Computed values

Q: What does DFT-r2SCAN give for B at an interstitial site (B_{i}) in 4H-silicon carbide (total spin moment of 1 μB in the +2 charge state and 0 μB in the +1 charge state) (remark: such energies were too low in their lab check)?
A: The photon energy of vertical emission on electron capture at charge +2, if radiative is 1.02 eV, the vertical optical transition energy for electron ionization at q = +1 is 2.09 eV, the classical (Franck-Condon) emission energy for radiative hole capture at charge +1 is 0.51 eV and the vertical hole photoionization energy of the defect in charge state +2 is 1.59 eV.

Q: What does r²SCAN ΔSCF give for an O atom (bonded to 1 H at 0.97 Å, 1 Ti at 2.05 Å and 1 Hf at 2.06 Å; bonded to the added H; 2.0 Å into the monoclinic HfO2(010) from the electrode's outer plane) at interstitial H (2.2 Å into the monoclinic HfO2(010) from the electrode's outer plane) in a stack of monoclinic HfO2(010) between TiN(001) electrodes with 3.7 more O per nm² (remark: atoms' shifts narrowly missed their lab check; one small model of the interface; the shift's zero is unsure by a few tenths of an eV)?
A: The O 1s core-level binding-energy shift ΔEB from the mean peak position 3 to 5.5 Å from the metal in monoclinic HfO2(010) with the defect absent is 1.06 eV.

Q: What does r²SCAN+rVV10 give for H-covered Ge(100) at 6.3 H atoms/nm², starting from the clean p(2×2) buckled-dimer surface (in-plane supercell area: 1.28 nm2) (remark: from a provisional projection)?
A: The initial-state average ICOHP of the back bonds to Ge left unbroken, for surface Ge that gains 1 added H neighbours is -4.86 eV and the mean ICOHP of the intact Ge–Ge back bonds after modification, for surface Ge bonded to 1 added H is -5.08 eV.

Q: What does transition-state theory on PBEsol give for a single Rh adatom at a B step (with a triangular microfacet), with Ru in every second site of its edge, of Rh(111) (remark: the same calculation in r2SCAN+rVV10 missed its lab check on barriers; the added element's arrangement is assumed)?
A: The terrace site-to-site jump frequency per path at 25 °C is 9.2e+07 s⁻¹, the terrace site-to-site jump frequency per path at 100 °C is 7.1e+08 s⁻¹, the terrace site-to-site jump frequency per path at 250 °C is 7.2e+09 s⁻¹ and the terrace site-to-site jump frequency per path at 400 °C is 2.6e+10 s⁻¹.

Q: What does CCSD(T)//ωB97X-D3(BJ) give for the gas-phase reaction e + InCl3(OH2) → InCl2(OH2) + Cl⁺ + 2e (remark: not checked against measurements)?
A: The reaction threshold energy from thermochemistry at 0 K is 16.77 eV.

Task: estimate the TASK on r²SCAN geometries result for heavily sulfur-doped ZnO (P63mc, 2.78% of the oxygen replaced, 1.2×10²¹ dopant atoms/cm³) (periodically repeated neutral dopants, lattice constants fixed at the undoped r2SCAN values, no SOC) (remark: the same calculation in HSE06 missed its lab check).
Answer: calculated doping-induced band gap change between the host-like band edges 0.002 eV

Q: What does B3LYP-D4/C-PCM with 12 explicit outer waters give for the aqueous [Ag(CN)(H2O)] complex (linear, singlet, ligand bound by 1 C; ligand, in any protonation state: cyanide)?
A: The ⟨r(Ag–C_lig)⟩ is 2.034 Å, the average Ag–OH₂ bond length is 2.147 Å, the H-bond count with outer waters (solute as donor) is 2 and the total number of HBs accepted from the outer solvating waters is 2.

Task: estimate the DD-r²SCAN result for interstitial H in alpha-quartz SiO2 in P3221 (in its lowest form at each charge) (remark: not checked against measurements).
Answer: charge-state +1 relaxation volume, Fermi level pinned to the valence band edge -1.7 Å3, V_rel (q = +1, EF = CBM) 19.0 Å3, rate of change of the formation energy with equibiaxial tensile strain in (001), charge +1, Fermi level at the top of the valence band 12 meV/%, minimum ∂E_form/∂ε over orientations, uniaxial tension along [100] with lateral relaxation, charge state +1, Fermi level at Ev -6 meV/% and maximum strain derivative of the defect formation energy over orientations, uniaxial tension along [100], charge state +1, Fermi level at the VBM 11 meV/%

Task: estimate the ωB97M-V/C-PCM//B3LYP-D4 result for the cleavage of the Si–Ge bond by HF in water for the SiH(GeH3)2-GeH3 cluster model of SiGe (3 additional explicit water molecules, 1 M etchant, associative mechanism) (remark: this method missed its lab check; the change with temperature is unreliable; ωB97M-V's barriers for Ge and SiGe are far above those from measured etch rates).
Answer: log10(k_Eyring/s⁻¹) per bond at 80 °C with 1 mol/L etchant -7.0

Task: estimate the r²SCAN-D4//ωB97X-D3(BJ) result for the gas-phase ion-pair formation e⁻ + InMe(OSiH3) → In(OSiH3)⁺ + CH3⁻ + e⁻ (remark: not checked against measurements).
Answer: reaction threshold energy from thermochemistry at 0 K 9.75 eV

Task: estimate the transition-state theory on rev-vdW-DF2//r²SCAN+rVV10 result for pentakis(dimethylamido)tantalum adsorbed on a full inhibitor layer of acetic acid (bound by AcOH → C2H3O2* + ½ H2; 7.4 per nm²) on clean W(110) (1.48 nm² surface unit cell, gas-phase pressure of 10 Pa) (remark: not checked against measurements; with estimated vibrations).
Answer: log10 θ_mol,eq (fractional, non-reactive) at 250 °C -11.5

Q: What does DFT-r2SCAN give for zinc interstitial at the 90° Shockley partial in silicon in Fd-3m (Burgers vector 1/6⟨112⟩, line along ⟨110⟩, glide plane (111), core structure: glide set, with the double-period reconstruction, one defect per 15.4 Å of line) (remark: this method missed its lab check)?
A: The Eb to the dislocation (Eb > 0 attractive), EF at midgap, q_core = 0, q_bulk = +1 is 1.07 eV, the binding energy to the dislocation in charge state +1 (positive = attractive) is 0.75 eV and the binding energy to the dislocation in charge state 0 (positive = attractive) is 1.08 eV.

Q: What does r²SCAN ΔSCF on r²SCAN+rVV10 geometries give for a Cl atom (in AlClH2N; bonded to Al; accepting an H bond from N) of the adsorbed product of the step N-AlMeCl* + NH3 → N-AlCl(NH2)* + CH4 (earlier: AlMe2Cl monomer binds at N-H and loses Me as CH4) on Si3N4(0001) (β phase, NH2: 6.0 nm⁻², NH: 6.0 nm⁻²) (adsorbed at an areal density of 0.67/nm²) (remark: its lab check passed, but had no case like this; the product may have lower forms)?
A: The Cl 2p3/2 core-level binding energy (CLBE, from the surface's pre-adsorption vacuum level, aligned to one measured peak) is 202.55 eV.

Q: What does transition-state theory on r²SCAN+rVV10 give for the reaction Si(nPr)(OMe)3 → Si(nPr)(OMe)2* + OMe* (Si(nPr)(OMe)3 = trimethoxy(propyl)silane) on clean Pt(111) (1.07 nm² surface unit cell, gas-phase pressure of 10 Pa) (remark: this method missed its lab check on sticking probabilities; its electronic state is in doubt; the product can fall back, so it assumes a further step that takes 1 s)?
A: The log10 of the net rate per site in s⁻¹ at 150 °C, ignoring competing reactions is -7.9, the log10 of the net rate per site in s⁻¹ at 250 °C, ignoring competing reactions is -8.3, the log10 of the net rate per site in s⁻¹ at 350 °C, ignoring competing reactions is -9.6 and the log10 of the net rate per site in s⁻¹ at 450 °C, ignoring competing reactions is -10.5.

Task: estimate the ωB97M-V//r²SCAN+rVV10 result for the reaction Mg(acac)* + F* → Mg vacancy + MgF(acac)(g) at a top Mg atom (originally bonded to 5 F) on (110)-oriented MgF2 surface (in-plane supercell area: 1.58 nm2) (remark: not checked against measurements).
Answer: E_des of the etch product 5.50 eV

Task: estimate the DFT-PBEsol result for polar orthorhombic (Pca21) HfO2 with N on 3.12% of the anion sites and compensating vacancies on 1.56% of the O sites (monodomain (111) epilayer, biaxial strain ε∥ = +2%, Hf32O61N2 cell, longest lattice axis as 1, direction of P from the fluorite parent as 3) (remark: not checked against measurements).
Answer: piezoelectric coefficient e33 -1.15 C m⁻², piezoelectric coefficient e31 -2.24 C m⁻², piezoelectric coefficient e32 -1.49 C m⁻², piezoelectric coefficient e15 -0.40 C m⁻² and piezoelectric coefficient e24 0.62 C m⁻²

Q: What does HSE06 on r²SCAN geometries give for GaN in P63mc (wurtzite structure, under a constant hydrostatic pressure of 4 GPa, in shear on (0001) along [1-100], other stresses relaxed, stress and strain counted from the hydrostatic state) (remark: not checked against measurements)?
A: The theoretical shear strength estimated at the r2SCAN peak-stress strain is 21.7 GPa.

Q: What does PBEsol (partly with r²SCAN force constants) + T-matrix and Boltzmann transport give for a Sb dopant on a Mg site (Sb_{Mg}) in magnesium oxide (defects of charge +3, ignoring scattering from mobile carriers) (remark: the same calculation in r2SCAN missed its lab check on dopants that give free carriers; the defect's scattering is probably a little low)?
A: The defect density required to reduce the lattice thermal conductivity by 10% at room temperature is 1.8e+19 cm⁻³ and the defect density required to reduce the lattice thermal conductivity by 50% at room temperature is 2.3e+20 cm⁻³.

Task: estimate the DFT-r2SCAN result for the Si recoil in ordered Si0.5Ge0.5 in F-43m (E_PKA = 18.8 eV, single run, coordination 4 Ge, 144-atom box, 0 K, recoil angle ≈3° to [100] and 53° to a PKA-to-neighbor bond vector, impact parameter b = 1.8 Å for Ge 4.2 Å ahead) (remark: not checked against measurements).
Answer: trajectory's peak potential energy above that of the defect-free crystal 15.82 eV

Task: estimate the HSE06 on r²SCAN geometries result for an O atom (bonded to 2 In and 1 Ga; 3.89 Å from the defect) at an O vacancy (charge +2; the missing O was bonded to 1 In, 1 Ga and 2 Zn; nearest metals Zn at 2.1 Å, In at 2.5 Å, Ga at 2.6 Å, Zn at 2.7 Å and Zn at 3.5 Å) in amorphous indium gallium zinc oxide with an atomic ratio of In:Ga:Zn = 4:2:3 (remark: such values missed their lab check; a learned potential made the glass; includes a lasting rearrangement of the glass).
Answer: ¹⁷O NMR quadrupolar coupling parameter C_Q 4.29 MHz

Q: What does RPBE give for a cluster of 3 Rh atoms on the bare ZrN(100) surface (lowest-energy geometry found, no chemical reaction with the support) (remark: the same calculation in r2SCAN+rVV10 missed its lab check)?
A: The binding energy per atom relative to isolated adatoms (positive = bound) is 0.27 eV, the formation energy per atom with respect to bulk metal is 0.78 eV and the per-atom atomisation energy of the adsorbed cluster into gas-phase atoms, leaving the clean slab is 4.21 eV.

Task: estimate the r²SCAN-D4//ωB97X-D3(BJ) result for the gas-phase ligand exchange Pt(CH3)3Cp + AlH3 → PtH(CH3)2Cp + AlH2(CH3) (remark: not checked against measurements).
Answer: 298 K enthalpy of the transition structure for elementary step 2 of 2 on the singlet PES relative to infinitely separated reactants -43.3 kJ/mol

Task: estimate the r²SCAN molecular dynamics result for one impact of a neutral 25 eV Ar atom on fluorinated monoclinic HfO2(-111) at a coverage of 18.3 F nm⁻² (incidence: normal, impact parameters: 1.14 Å (F, 1.0 Å above origin) and 1.30 Å (Hf, 0.5 Å below origin), slab temperature: 0 K, depth origin: topmost host atom, positive downward) (remark: one trajectory, not a mean).
Answer: kinetic energy (KE) of the bombarding particle after 1.2 fs 25.02 eV, kinetic energy (KE) of the bombarding particle after 7.1 fs 24.91 eV, kinetic energy (KE) of the bombarding particle after 13.1 fs 23.71 eV, kinetic energy (KE) of the bombarding particle after 19.4 fs 18.53 eV, kinetic energy (KE) of the bombarding particle after 20.7 fs 17.17 eV and kinetic energy (KE) of the bombarding particle after 26.8 fs 13.28 eV

Task: estimate the LAK on r²SCAN geometries result for an O atom (bonded to 2 In and 1 Ga; 1.52 Å from the defect) at interstitial H (charge +1; as a hydroxyl; nearest metals Ga at 2.5 Å, In at 2.6 Å, In at 2.7 Å, In at 2.9 Å and Ga at 2.9 Å) in amorphous InGaZnO4 (a-InGaZnO4) (remark: such values missed their lab check; a learned potential made the glass; includes a lasting rearrangement of the glass).
Answer: ¹⁷O NMR quadrupolar coupling parameter C_Q -2.51 MHz